First-principles data

Within GGA-PBEsol, Ba₁₀As₅ClBr₄ (R-3m, #166) is found to have a formation energy of -1.68 eV/atom.